Computed values

compound; symmetry; functional; electric field gradient (EFG) V_zz at calcium nuclei [×10²¹ V/m²]; EFG asymmetry (Ca); magnitude of C_Q(Ca) [MHz]; position of the highest-frequency peak in the calcium NQR spectrum [MHz]; electric field gradient (EFG) V_zz at magnesium nuclei [×10²¹ V/m²]; EFG asymmetry (Mg)
CaMgIr; P-62m; r2SCAN; 0.88; 0.49; 0.869; 0.182; -0.85; 0.30